First-principles data

When Li-site Mg (MgLi) in orthorhombic KLiCu<sub>2</sub>Br<sub>4</sub> (No. 23) (1 of 4 replaced) is calculated with MACE-MPA-0 (machine-learned potential), the substitutional energy is 0.42 eV. We ran DFT-r2SCAN on Cu-site Pd (PdCu) (site 6 of 6) in monoclinic Cu<sub>11</sub>Sb<sub>3</sub> (No. 6) (1 of 22 replaced) (remark: doubtful) and found that its substitutional energy is -0.70 eV.